Simulation summary

fluorinated monoclinic HfO2(-111), with 18.3 F per nm², intact adsorbed iPrOH, coverage 0.76 per nm² by r2SCAN on r2SCAN+rVV10 geometries (remark: the surface is metastable, as it has a lower form; a bond of the surface opens) → ΔE_vac relative to the adsorbate-free surface -0.72 eV
amorphous SiO2 with 4.1 OH per nm², intact adsorbed HfF4, coverage 0.69 per nm² by r2SCAN on r2SCAN+rVV10 geometries (remark: one small patch, and a learned potential made the glass; the surface is metastable, as it has a lower form) → ΔE_vac relative to the adsorbate-free surface 0.82 eV